Calculated properties

When interstitial H in loosely packed, low-density amorphous InGaZnO$_{4}$ (5.53 g/cm³) (168-atom supercell, sample 8, E$_{F}$ at the CBM, referenced to ½H$_{2}$) is calculated with HSE06 (relaxed in HSE06) (remark: a learned potential made the glass; the activation energy is too high, to judge by measurements), the combined formation (lowest) and long-range migration energy, E$_{f}$ + E$_{b}$, in the +1 charge state is 0.58 eV. We ran HISS on an O vacancy in amorphous In-Ga-Zn oxide (In:Ga:Zn = 5:1:3) (168-atom sample no. 4, Fermi level at the conduction band minimum, against ½O2) (remark: a learned potential made the glass; not checked against measurements; the highest saddle's energy is only estimated; corrected for the glass's own relaxation) and found that its combined formation (lowest) and long-range migration energy, E$_{f}$ + E$_{b}$, in the +2 charge state is 4.44 eV. We ran hybrid DFT (HSE06) on interstitial H in amorphous In-Ga oxide (In:Ga = 3:1) (180-atom sample no. 8, Fermi level at the conduction band minimum, against ½H2) (remark: a learned potential made the glass; the activation energy is too high, to judge by measurements) and found that its combined formation (lowest) and long-range migration energy, E$_{f}$ + E$_{b}$, in the +1 charge state is -0.10 eV. When an O vacancy in amorphous In-Ga-Zn oxide (In:Ga:Zn = 1:3:2) (168-atom sample no. 1, Fermi level at the conduction band minimum, against ½O2) is calculated with HSE06 (relaxed in HSE06) (remark: a learned potential made the glass; not checked against measurements; corrected for the glass's own relaxation), the combined formation (lowest) and long-range migration energy, E$_{f}$ + E$_{b}$, in the +2 charge state is 4.40 eV. When an O vacancy in amorphous In-Ga oxide (In:Ga = 1:5) (180-atom sample no. 4, Fermi level at the conduction band minimum, against ½O2) is calculated with DD-PBE0 (remark: a learned potential made the glass; not checked against measurements; corrected for the glass's own relaxation), the combined formation (lowest) and long-range migration energy, E$_{f}$ + E$_{b}$, in the +2 charge state is 5.32 eV. We ran HSE06 (relaxed in HSE06) on interstitial H in a non-crystalline In-Ga-Zn mixed oxide (In:Ga:Zn = 10:1:1 by moles of metal) (177-atom supercell, sample 2, E$_{F}$ at the CBM, referenced to ½H$_{2}$) (remark: a learned potential made the glass; the activation energy is too high, to judge by measurements) and found that its combined formation (lowest) and long-range migration energy, E$_{f}$ + E$_{b}$, in the +1 charge state is -0.03 eV. We ran hybrid DFT (HSE06) on interstitial H in amorphous In-Ga-O with an In/Ga atomic ratio of 1/1 (average over samples, Fermi energy at the conduction band bottom, with respect to ½H$_{2}$) (remark: a learned potential made the glass; the activation energy is too high, to judge by measurements) and found that its combined formation (lowest) and long-range migration energy, E$_{f}$ + E$_{b}$, in the +1 charge state is 0.36 eV. When oxygen vacancy (V_O) in amorphous indium gallium zinc oxide with In:Ga:Zn = 2:3:1 (174-atom supercell, sample 8, E$_{F}$ at the CBM, referenced to ½O$_{2}$) is calculated with HISS (remark: a learned potential made the glass; not checked against measurements; the highest saddle's energy is only estimated; corrected for the glass's own relaxation), the combined formation (lowest) and long-range migration energy, E$_{f}$ + E$_{b}$, in the +2 charge state is 4.24 eV. When an O vacancy in amorphous In-Ga-Zn oxide (In:Ga:Zn = 1:1:2) (162-atom sample no. 4, Fermi level at the conduction band minimum, against ½O2) is calculated with hybrid DFT (HSE06) (remark: a learned potential made the glass; not checked against measurements; corrected for the glass's own relaxation), the combined formation (lowest) and long-range migration energy, E$_{f}$ + E$_{b}$, in the +2 charge state is 3.60 eV. We ran hybrid DFT (HSE06) on vacant O site in amorphous In–Zn oxide (In:Zn = 1:5) (150-atom supercell, sample 5, E$_{F}$ at the CBM, referenced to ½O$_{2}$) (remark: a learned potential made the glass; not checked against measurements; the highest saddle's energy is only estimated) and found that its combined formation (lowest) and long-range migration energy, E$_{f}$ + E$_{b}$, in the +2 charge state is 3.57 eV. We ran DFT (r2SCAN) on oxygen vacancy (V_O) in amorphous indium gallium zinc oxide with In:Ga:Zn = 5:1:6 (162-atom supercell, sample 3, E$_{F}$ at the CBM, referenced to ½O$_{2}$) (remark: a learned potential made the glass; not checked against measurements; corrected for the glass's own relaxation) and found that its combined formation (lowest) and long-range migration energy, E$_{f}$ + E$_{b}$, in the +2 charge state is 2.64 eV. We ran DD-PBE0 on an O vacancy in amorphous In-Ga-Zn oxide (In:Ga:Zn = 2:1:3) (162-atom sample no. 3, Fermi level at the conduction band minimum, against ½O2) (remark: a learned potential made the glass; not checked against measurements; a lower path may be missing) and found that its combined formation (lowest) and long-range migration energy, E$_{f}$ + E$_{b}$, in the +2 charge state is 3.52 eV. We ran hybrid DFT (HSE06) on interstitial H in amorphous In-Zn oxide (In:Zn = 1:3) (153-atom sample no. 7, Fermi level at the conduction band minimum, against ½H2) (remark: a learned potential made the glass; the activation energy is too high, to judge by measurements) and found that its combined formation (lowest) and long-range migration energy, E$_{f}$ + E$_{b}$, in the +1 charge state is -0.05 eV. When an O vacancy in amorphous In-Ga-Zn oxide (In:Ga:Zn = 1:1:4) (156-atom sample no. 6, Fermi level at the conduction band minimum, against ½O2) is calculated with HSE06 (relaxed in HSE06) (remark: a learned potential made the glass; not checked against measurements; corrected for the glass's own relaxation), the combined formation (lowest) and long-range migration energy, E$_{f}$ + E$_{b}$, in the +2 charge state is 3.95 eV. When interstitial H in amorphous In-Ga-Zn oxide (In:Ga:Zn = 1:2:1) (mean over samples, Fermi level at the conduction band minimum, against ½H2) is calculated with DFT (r2SCAN) (remark: a learned potential made the glass; the activation energy is too high, to judge by measurements), the combined formation (lowest) and long-range migration energy, E$_{f}$ + E$_{b}$, in the +1 charge state is 0.32 eV. We ran DD-PBE0 on an O vacancy in amorphous In-Ga-Zn oxide (In:Ga:Zn = 4:2:3) (168-atom sample no. 5, Fermi level at the conduction band minimum, against ½O2) (remark: a learned potential made the glass; not checked against measurements) and found that its combined formation (lowest) and long-range migration energy, E$_{f}$ + E$_{b}$, in the +2 charge state is 4.28 eV. When interstitial H in amorphous In-Ga-O with an In/Ga atomic ratio of 1/2 (180-atom supercell, sample 2, E$_{F}$ at the CBM, referenced to ½H$_{2}$) is calculated with HISS (remark: a learned potential made the glass; the activation energy is too high, to judge by measurements), the combined formation (lowest) and long-range migration energy, E$_{f}$ + E$_{b}$, in the +1 charge state is 0.89 eV. We ran DFT (r2SCAN) on interstitial H in amorphous Ga-Zn oxide (Ga:Zn = 5:1) (mean over samples, Fermi level at the conduction band minimum, against ½H2) (remark: a learned potential made the glass; the activation energy is too high, to judge by measurements) and found that its combined formation (lowest) and long-range migration energy, E$_{f}$ + E$_{b}$, in the +1 charge state is 0.80 eV. We ran HISS on interstitial H in a non-crystalline In-Ga-Zn mixed oxide (In:Ga:Zn = 2:1:1 by moles of metal) (171-atom supercell, sample 5, E$_{F}$ at the CBM, referenced to ½H$_{2}$) (remark: a learned potential made the glass; the activation energy is too high, to judge by measurements) and found that its combined formation (lowest) and long-range migration energy, E$_{f}$ + E$_{b}$, in the +1 charge state is 0.60 eV. We ran DD-PBE0 on oxygen vacancy (V_O) in amorphous indium gallium zinc oxide with In:Ga:Zn = 4:1:1 (174-atom supercell, sample 6, E$_{F}$ at the CBM, referenced to ½O$_{2}$) (remark: a learned potential made the glass; not checked against measurements) and found that its combined formation (lowest) and long-range migration energy, E$_{f}$ + E$_{b}$, in the +2 charge state is 3.21 eV. We ran hybrid DFT (HSE06) on interstitial H in amorphous In-Zn oxide (In:Zn = 1:1) (162-atom sample no. 6, Fermi level at the conduction band minimum, against ½H2) (remark: a learned potential made the glass; the activation energy is too high, to judge by measurements; the highest saddle's energy is only estimated) and found that its combined formation (lowest) and long-range migration energy, E$_{f}$ + E$_{b}$, in the +1 charge state is -0.06 eV. When interstitial H in amorphous In-Zn-O with an In/Zn atomic ratio of 5/1 (174-atom supercell, sample 3, E$_{F}$ at the CBM, referenced to ½H$_{2}$) is calculated with HSE06 (relaxed in HSE06) (remark: a learned potential made the glass; the activation energy is too high, to judge by measurements; corrected for the glass's own relaxation), the combined formation (lowest) and long-range migration energy, E$_{f}$ + E$_{b}$, in the +1 charge state is -0.43 eV. When interstitial H in a non-crystalline In-Ga-Zn mixed oxide (In:Ga:Zn = 2:1:2 by moles of metal) (average over samples, Fermi energy at the conduction band bottom, with respect to ½H$_{2}$) is calculated with hybrid DFT (HSE06) (remark: a learned potential made the glass; the activation energy is too high, to judge by measurements), the combined formation (lowest) and long-range migration energy, E$_{f}$ + E$_{b}$, in the +1 charge state is 0.05 eV. When interstitial H in a non-crystalline In-Ga-Zn mixed oxide (In:Ga:Zn = 3:1:1 by moles of metal) (168-atom supercell, sample 8, E$_{F}$ at the CBM, referenced to ½H$_{2}$) is calculated with DFT (r2SCAN) (remark: a learned potential made the glass; the activation energy is too high, to judge by measurements), the combined formation (lowest) and long-range migration energy, E$_{f}$ + E$_{b}$, in the +1 charge state is -0.18 eV. When an O vacancy in amorphous Ga-Zn oxide (Ga:Zn = 1:2) (156-atom sample no. 5, Fermi level at the conduction band minimum, against ½O2) is calculated with DD-PBE0 (remark: a learned potential made the glass; not checked against measurements), the combined formation (lowest) and long-range migration energy, E$_{f}$ + E$_{b}$, in the +2 charge state is 5.97 eV. When interstitial H in a non-crystalline In-Ga-Zn mixed oxide (In:Ga:Zn = 3:2:1 by moles of metal) (174-atom supercell, sample 5, E$_{F}$ at the CBM, referenced to ½H$_{2}$) is calculated with hybrid DFT (HSE06) (remark: a learned potential made the glass; the activation energy is too high, to judge by measurements), the combined formation (lowest) and long-range migration energy, E$_{f}$ + E$_{b}$, in the +1 charge state is 0.14 eV. When interstitial H in a non-crystalline In-Ga-Zn mixed oxide (In:Ga:Zn = 1:4:1 by moles of metal) (174-atom supercell, sample 6, E$_{F}$ at the CBM, referenced to ½H$_{2}$) is calculated with DD-PBE0 (remark: a learned potential made the glass; the activation energy is too high, to judge by measurements), the combined formation (lowest) and long-range migration energy, E$_{f}$ + E$_{b}$, in the +1 charge state is 1.32 eV. We ran HSE06 (relaxed in HSE06) on interstitial H in a non-crystalline In-Ga-Zn mixed oxide (In:Ga:Zn = 3:1:2 by moles of metal) (average over samples, Fermi energy at the conduction band bottom, with respect to ½H$_{2}$) (remark: a learned potential made the glass; the activation energy is too high, to judge by measurements) and found that its combined formation (lowest) and long-range migration energy, E$_{f}$ + E$_{b}$, in the +1 charge state is 0.04 eV. When vacant O site in amorphous In–Ga oxide (In:Ga = 2:1) (180-atom supercell, sample 8, E$_{F}$ at the CBM, referenced to ½O$_{2}$) is calculated with HISS (remark: a learned potential made the glass; not checked against measurements; the highest saddle's energy is only estimated), the combined formation (lowest) and long-range migration energy, E$_{f}$ + E$_{b}$, in the +2 charge state is 3.23 eV. When interstitial H in amorphous In-Zn-O with an In/Zn atomic ratio of 2/1 (168-atom supercell, sample 2, E$_{F}$ at the CBM, referenced to ½H$_{2}$) is calculated with HISS (remark: a learned potential made the glass; the activation energy is too high, to judge by measurements), the combined formation (lowest) and long-range migration energy, E$_{f}$ + E$_{b}$, in the +1 charge state is 0.05 eV. When oxygen vacancy (V_O) in amorphous indium gallium zinc oxide with In:Ga:Zn = 1:3:6 (154-atom supercell, sample 7, E$_{F}$ at the CBM, referenced to ½O$_{2}$) is calculated with DFT (r2SCAN) (remark: a learned potential made the glass; not checked against measurements), the combined formation (lowest) and long-range migration energy, E$_{f}$ + E$_{b}$, in the +2 charge state is 4.31 eV.